DFT results

WC gives Mo2CoNi3Si6 (space group Pm, #6) a mean density of states in a window of roughly ±0.4 eV centred on EF of 0.519 states/eV per atom. DFT (r2SCAN) gives a neutral Ir vacancy (next to 2 Co and 10 Ir) in Ir3Co (space group Pmmm) (32-atom cell, Ir-rich) a ΔEf of 1.95 eV. DFT (r2SCAN) gives the (100) surface plane of ScSbTe (space group Pnma, #62) (film 15.0 angstroms in thickness) a calculated bandgap of 0.00 eV. DFT (r2SCAN) gives Ir8Ni3 (space group C2/m, #12) a minimum interatomic distance of 2.633 angstrom.